Nb2Ti4Co3 in P-3m1
functional: SevenNet-l3i5 (machine-learned potential)
volume: 14.5 Å³/atom